{"compound": "the reaction Al(N(CH3)2)3Cl* → Al(N(CH3)2)3* + Cl* on Al/Ni-terminated NiAl(110)", "method": "harmonic transition-state theory on optB88-vdW//rev-vdW-DF2", "remark": "the same calculation in rev-vdW-DF2 missed its lab check on barriers", "log10 k_f(200 °C) in s⁻¹": 7.1, "log10 k_f(300 °C) in s⁻¹": 8.4, "log10 k_f(400 °C) in s⁻¹": 9.2, "log10 of the reverse rate constant in s⁻¹ at 300 °C, per site at unit coverages": 5.8}
{"compound": "amorphous 4:1:1 indium-gallium-zinc oxide", "system": "O atom (bonded to 4 In at 2.15 to 2.22 Å), defect-free, melt-quenched sample 1", "method": "r2SCAN with semicore states", "remark": "such values missed their lab check; a learned potential made the glass", "¹⁷O C_Q [MHz]": -1.85}
{"compound": "clean (110) surface of molybdenum", "system": "Cl atom (bonded to 3 Mo of the surface; one of 3 alike) of reacted SiCl4 (split into ClSi (on Mo) and 3 × Cl (on Mo)), coverage = 0.89/nm2", "method": "PBEsol ΔSCF on r2SCAN+rVV10 geometries", "remark": "not checked against measurements; other products may be lower", "Cl 2p3/2 core-electron binding energy shift (ΔCEBE) relative to Cl bound to Si in an isolated SiCl4 molecule once the adsorbate-free substrate's work function is added [eV]": -2.59}
{"compound": "amorphous Ga-Zn oxide (Ga:Zn = 5:1)", "system": "H atom (no metal; nearest O at 2.31 and 2.46 Å) with the most spin in its sphere at an O vacancy holding two H (charge +1; as unbonded H and H on metal; the missing O was bonded to 3 Ga; nearest metals Ga at 1.7 Å, Ga at 2.1 Å, Ga at 2.5 Å, Ga at 3.0 Å and Ga at 3.4 Å)", "method": "HSE06 on r2SCAN geometries", "remark": "a learned potential made the glass; this form is never the stable one in HSE06", "isotropic ¹H HFCC [MHz]": 1293, "principal hyperfine parameter A_ii of ¹H (smallest in magnitude) [MHz]": 1287, "principal ¹H hyperfine coupling constant of intermediate magnitude [MHz]": 1294, "A_max(¹H) (hyperfine principal value of largest magnitude) [MHz]": 1297}
{"compound": "Ti(0001) + 5.1 Cl nm⁻² (terrace)", "system": "etch step *TiCl + *Cl → TiCl2(g) (the Ti is an adatom, and takes Cl from the terrace), A = 1.19 nm² per surface cell", "method": "r2SCAN+rVV10", "remark": "not checked against measurements; r2SCAN+rVV10's magnetism here may be an artefact; the open-shell product is less sure", "ΔE_rxn (to separated products) [eV]": 4.50, "energy change on desorption of the gaseous product [eV]": 4.61, "desorption energy of the gaseous product from its lowest adsorbed form found [eV]": 4.74}
{"compound": "monoclinic (P21/c) ZrO2 with Al on 3.12% of the cation sites, Y on 3.12% of the cation sites and compensating vacancies on 1.56% of the O sites", "system": "stress-free, one quasi-random Zr30AlYO63 cell", "method": "r2SCAN+rVV10", "remark": "not checked against measurements", "energy relative to the polar orthorhombic Pca2_1 phase [meV per formula unit]": -32.1}
{"compound": "an isolated pair of neutral P and Xe atoms", "system": "lowest electronic state found, relative to the separate atoms", "method": "scalar-relativistic LDA", "remark": "not checked against measurements", "interaction energy at a separation of 0.25 Å [eV]": 8474.3, "interaction energy at a separation of 0.3 Å [eV]": 5652.4, "interaction energy at a separation of 0.35 Å [eV]": 3859.8, "interaction energy at a separation of 0.4 Å [eV]": 2705.5, "interaction energy at a separation of 0.45 Å [eV]": 1963.6, "interaction energy at a separation of 0.5 Å [eV]": 1471.6}
{"compound": "dissociation of adsorbed SiHI into adsorbed SiH and I on the Co/Si-terminated CoSi(100) surface", "method": "optB88-vdW//rev-vdW-DF2", "remark": "the same calculation in rev-vdW-DF2 missed its lab check; a bond is so stretched that an adsorbate may be little more than its pieces", "reaction barrier measured from the adsorbed reactant [eV]": 0.18}
{"compound": "free-standing h-BN monolayer with an Ag adatom", "method": "hybrid DFT (HSE06)", "remark": "such sites, shapes and spins missed their lab check", "total magnetic moment (spin only) in charge state -1 [μB]": 0.0, "nearest-neighbor Ag–B distance in charge state -1 [Å]": 3.63, "Q_B(Ag) at q = -1 [e]": -0.81}
{"compound": "adsorbed Pt monomer on the clean (001) surface of beta-Mo2N", "method": "transition-state theory on rev-vdW-DF2", "remark": "the same calculation in r2SCAN+rVV10 missed its lab check on barriers", "site-to-site jump frequency per path along the easiest direction at 25 °C [s⁻¹]": 3e-17, "site-to-site jump frequency per path along the easiest direction at 100 °C [s⁻¹]": 2.1e-11, "site-to-site jump frequency per path along the easiest direction at 250 °C [s⁻¹]": 9.2e-05, "site-to-site jump frequency per path along the easiest direction at 400 °C [s⁻¹]": 0.45}
{"compound": "diffusion of the Al self-interstitial along the coincidence interface of Al3Sc(111) with Ta-terminated WC-type TaN(0001)", "system": "domain-matched at 1:4 surface unit cells, 0° twist, TaN carrying strains of -1.6% and -1.6%", "method": "DFT (PBEsol)", "remark": "the same calculation in r2SCAN missed its lab check; an idealized interface", "energy of the defect at the boundary minus that of the same defect in bulk Al3Sc [eV]": -0.98}
{"compound": "single ruthenium atom on the (110) face of niobium", "method": "RPBE", "remark": "the same calculation in r2SCAN+rVV10 missed its lab check on metal adatoms", "adsorption energy referenced to the isolated gas-phase atom (negative if bound) [eV]": -5.822}
{"compound": "amorphous-phase InGaZnO4", "system": "Ga atom (neighbours O at 1.81, 1.83 and 1.83 Å; nearest metal Zn at 2.54 Å; 2.81 Å from the defect) with the most spin in its sphere at an O vacancy holding one H (charge 0; as H on metal; the missing O was bonded to 1 Ga and 2 Zn; nearest metals Zn at 1.9 Å, Ga at 1.9 Å, Zn at 2.2 Å, Ga at 2.8 Å and Zn at 2.9 Å)", "method": "LAK on r2SCAN geometries", "remark": "not checked against measurements; a learned potential made the glass; the structure isn't a minimum in HSE06; the isotropic part lacks core polarization; this form is never the stable one in HSE06", "⁶⁹Ga isotropic HFC constant [MHz]": 895, "principal value of A(⁶⁹Ga) with the smallest magnitude [MHz]": 822, "intermediate-magnitude principal value of the ⁶⁹Ga hyperfine tensor [MHz]": 824, "largest-magnitude ⁶⁹Ga A-tensor principal component [MHz]": 1038}
{"compound": "Si dangling bond with two Si and one O back bonds near the Si(001)/HfSiO4 interface", "system": "0.7 Å deep in Si, interface 1, top HfSiO4/Si(001) interface", "method": "HISS", "remark": "one site in one model; the same calculation in HSE06 failed its lab check", "effective electron correlation energy, U_eff, of the defect in charge state 0 [eV]": 0.90}
{"compound": "LaAlGe", "space_group": "I41md", "system": "r2SCAN structure", "method": "LAK + Boltzmann transport with a constant mean free path", "remark": "the same calculation in r2SCAN missed its lab check", "ordinary R_H at 295 K (H ∥ a, low-field limit, negative if electron-like) [×10⁻¹⁰ m³/C]": -37.0, "low-field ordinary Hall coeff. (295 K, B ∥ c, n-type negative) [×10⁻¹⁰ m³/C]": 83.6, "directional mean of the ordinary Hall coefficient for ω_cτ ≪ 1 at 295 K (R_H < 0 for electrons) [×10⁻¹⁰ m³/C]": 3.21}
{"compound": "O vacancy with added H near the amorphous HfO2/amorphous InGaZnO4 interface", "system": "d_int = 5.7 Å (in a-HfO2, from interface #1)", "method": "HISS", "remark": "one site in one model; a lower structure may be missing; the passivant doesn't stay bonded at the defect; includes a wider rearrangement of the stack; not checked against measurements", "ΔE of the passivation reaction with H2 molecules as reference, E_F = midgap of a-InGaZnO4 (ΔE < 0 exothermic) [eV]": -2.55}
{"compound": "dissociative ionization of gaseous MoOCl3 into MoCl3 + O⁺ + 2 e⁻ by electron impact", "method": "CCSD(T)//ωB97X-D3(BJ)", "remark": "not checked against measurements; some of this molecule's thresholds have a large triples correction", "minimum energy thermochemically required for the reaction at 0 K [eV]": 19.65}
{"compound": "2D GeS (monolayer, SnS prototype)", "system": "uniaxial strain ε = +2% (zigzag), other in-plane axis fixed, optimized from a polar initial guess", "method": "HSE06 on r2SCAN+rVV10 geometries", "remark": "not checked against measurements", "VBM at Γ relative to the vacuum level above [eV]": -5.560, "vacuum-aligned CBM at fractional position 0.77 along Γ→Y (top-side vacuum reference) [eV]": -3.078}
{"compound": "elementary step *Al(Me-amd)(CH3) → *Al(Me-amd) + *CH3 over Al/Ir-terminated IrAl(110)", "system": "Me-amd: N,N'-dimethylacetamidinate", "method": "harmonic transition-state theory on RPBE//rev-vdW-DF2", "log10 k_f(200 °C) in s⁻¹": 11.5, "log10 k_f(300 °C) in s⁻¹": 11.9, "log10 k_f(400 °C) in s⁻¹": 12.1, "log10 of the reverse rate constant in s⁻¹ at 300 °C, per site at unit coverages": 5.7}
{"compound": "gaseous HfCl3(OtBu)", "system": "name: (tert-butoxo)trichlorohafnium", "method": "ωB97M-V//ωB97X-D3(BJ)", "Hf 5d component of the MO hosting the attached electron after geometry relaxation of the anion [%]": 59, "Hf 6s component of the MO hosting the attached electron after geometry relaxation of the anion [%]": 25, "Cl 3p component of the MO hosting the attached electron after geometry relaxation of the anion [%]": 7, "share of the attached electron's orbital in the relaxed anion not accounted for by the isolated atoms' occupied shells [%]": 7, "RMS radius of the excess-electron orbital in the relaxed anion [Å]": 1.8}
{"compound": "NH2/NH-terminated β-Si3N4(0001) with 6.0 NH2 nm⁻² and 6.0 NH nm⁻²", "system": "surface N atom (bonded to 2 H and Si, and to Hf of the adsorbate; donating an H bond to N; 0.1 Å above the adsorbate-free surface's top heavy atom; one of 2 alike) beside the adsorbed product of the step N-HfCl(NH2)2* + NH3 → N-Hf(NH2)3* + HCl (earlier: HfCl4 binds at N-H and loses Cl as HCl, then NH3 replaces the grafted group's Cl with NH2, releasing HCl (twice)), coverage = 0.67/nm2", "method": "PBEsol ΔSCF on r2SCAN+rVV10 geometries", "remark": "its lab check passed, but had no case like this; the product may have lower forms", "BE(N 1s) relative to E_vac of the surface prior to adsorption (single-line experimental calibration) [eV]": 402.44, "ΔE_B(N 1s) relative to the substrate line [eV]": 1.88}
{"compound": "Al-doped polar orthorhombic ZrO2 (Pca2₁) with Al on 6.25% of cation sites and charge-compensating vacancies on 1.56% of O sites", "system": "epitaxially strained to the (111) plane of the polar phase at +1% biaxial strain, in its own lowest-energy orientation, single Zr30Al2O63 SQS", "method": "r2SCAN+rVV10", "average AIM (Bader) charge of Al [e]": 2.59, "average AIM (Bader) charge of Zr [e]": 2.69, "average AIM (Bader) charge of O [e]": -1.36}
{"compound": "cubic In2O3", "system": "Re_In defect, Wyckoff position 24d, 6 O neighbors, mean distance 2.19 Å, chemical potentials referenced to the elemental phases (Δμ_i = 0)", "method": "r2SCAN with HSE06 band edges", "remark": "a lower state may be missing; not checked against measurements", "defect formation enthalpy with the Fermi energy at midgap [eV]": -1.26, "equilibrium charge state for a mid-gap Fermi level [e]": 3}
{"compound": "gas-phase reaction RhBr → Rh + Br", "method": "ωB97M(2)//PBE0-D3(BJ)", "remark": "not checked against measurements; spin-orbit coupling is treated only roughly; a ground state's spin is unsure", "bond dissociation enthalpy, ΔH_298 [kJ/mol]": 330.9}
{"compound": "Ta", "space_group": "Im-3m, No. 229", "system": "Re_Ta defect", "method": "RPBE + defect scattering theory", "specific residual resistivity (dilute limit) [μΩ cm per at.%]": 1.29}
{"compound": "an extra Ga atom in hydrogenated amorphous silicon, with 10% H", "system": "charge +1, Fermi level at mid-gap, mean over cells' lowest sites", "method": "DFT (r2SCAN)", "remark": "not checked against measurements; a learned potential made the glass", "E_sol vs. bulk Ga [eV]": 0.05, "insertion energy relative to an isolated Ga atom [eV]": -2.79}
{"compound": "amorphous 3:1:2 indium-gallium-zinc oxide", "system": "O atom (bonded to 1 In, 1 Ga and 2 Zn at 1.85 to 2.25 Å), defect-free, melt-quenched sample 3", "method": "r2SCAN with semicore states", "remark": "such values missed their lab check; a learned potential made the glass", "¹⁷O C_Q [MHz]": -2.79}
{"compound": "aqueous cleavage of the Si-O bond of Si(OH)2-O in the ring Si(OH)2O(SiH2O)3 (a cluster model of SiO2) by HF with H3O⁺", "system": "1 M pre-complexed etchant, +3 explicit H2O, associative route", "method": "PBE0-D3(BJ)/SMD//B3LYP-D4", "remark": "this method missed its lab check", "Gibbs free energy of activation ΔG‡ at 25 °C for the greatest climb from the reactants or any previously reached minimum [kJ/mol]": 66.9, "log10 k (Eyring, per bond, k in s⁻¹, 25 °C, 1 M preassociated etchant)": 1.1}
{"compound": "amorphous Si2N2O", "system": "reaction Si-O + H2 → Si-H + H-O of one molecule with one Si-O bond, at one 1.64 Å bond picked as typical, with the attacked Si bonded to 1 O and 3 N, and the leaving O to 2 Si at an angle of 157° to the bond", "method": "rev-vdW-DF2 on r2SCAN+rVV10 geometries", "remark": "not checked against measurements; a learned potential made the glass", "E(pre-reaction complex) − E(empty glass) − E(free molecule) [eV]": 0.10}
{"compound": "fcc Cu Σ11 (332)[1-10] symmetric tilt grain boundary containing Ru solute", "system": "1.20 nm² per solute atom", "method": "DFT (PBEsol)", "remark": "the same calculation in r2SCAN missed its lab check", "E_seg at the most favorable segregation site, relative to a substitutional site in bulk Cu (negative if bound) [eV]": -0.06}
{"compound": "clean Si(001)-2×1", "system": "neutral Sn atom on Si's site, 2.36 nm² cell", "method": "r2SCAN+rVV10", "avg. Sn-host bond length (top atomic layer) [Å]": 2.68, "mean Sn–host bond length with Sn one atomic layer below the topmost layer [Å]": 2.59, "mean length of the Sn atom's bonds to the host (in the third atomic layer (between the dimer rows)) [Å]": 2.56, "mean length of the Sn atom's bonds to the host (in the third atomic layer (under a dimer row)) [Å]": 2.75, "mean length of the Sn atom's bonds to the host (in the fourth atomic layer (between the dimer rows)) [Å]": 2.56, "mean length of the Sn atom's bonds to the host (in the fourth atomic layer (under a dimer row)) [Å]": 2.53}
{"compound": "L12 Al3Sc", "space_group": "Pm-3m", "system": "Cr on Al's site", "method": "DFT (PBEsol)", "remark": "not checked against measurements", "hydrostatic strain-induced shift in formation energy at ΔV/V = -1.5% [meV]": -1, "hydrostatic strain-induced shift in formation energy at ΔV/V = +1.5% [meV]": 0, "change in defect formation energy at +2% biaxial strain in the (001) plane, most favorable orientation [meV]": -13, "strain-induced shift in formation energy for the lowest-energy defect orientation, uniaxial stress along [100], -1% strain [meV]": -4, "strain-induced shift in formation energy for the lowest-energy defect orientation, uniaxial stress along [100], +1% strain [meV]": -6}